Simulation summary

Ru segregated at the Σ9 (221)[1-10] symmetric tilt grain boundary in fcc Cu (ground-state solute position, one solute per 0.77 nm² of boundary) was studied in r2SCAN, where its shortest Ru–Cu interatomic distance involving the solute equals 2.55 angstrom, its q_Bader of the Ru solute equals -0.23 e, its local magnetic moment of the Ru solute from Hirshfeld analysis equals 0.00 Bohr magnetons and its Voronoi polyhedral volume of the Ru solute atom equals 11.9 Å3.